{"compound": "a shorted capacitor of polar (Pca21) Hf0.5Zr0.5O2 (001) between Mo(110) electrodes", "system": "8 cation planes thick, ordered alloy, bcc Mo strained to fit the film, abrupt single-domain model, polarization counted from cubic fluorite, with Ta in place of the metal of the electrode's first plane at its top interface, at the top electrode", "method": "PBEsol on r2SCAN+rVV10 geometries", "remark": "the same calculation in r2SCAN+rVV10 missed its lab check; includes any change in the interface's bonding", "switching-induced shift of the electron injection barrier (P away from minus toward the electrode) [eV]": 0.08}
{"compound": "(001)-oriented polar orthorhombic Hf₀.₅Zr₀.₅O₂ (space group Pca2_1) between short-circuited titanium-terminated TiN(111) electrodes", "system": "8 cation planes thick, ordered alloy, rock-salt TiN strained to fit the film, abrupt single-domain model, polarization counted from cubic fluorite, with La in place of all the outermost cations and 1/2 O removed for each outermost cation at its top interface, at the bottom electrode", "method": "spin-polarized r2SCAN+rVV10 on geometries relaxed without spin", "remark": "the same calculation in r2SCAN+rVV10 missed its lab check; sensitive to spin; includes any change in the interface's bonding", "switching-induced shift of the electron injection barrier (P away from minus toward the electrode) [eV]": 0.53}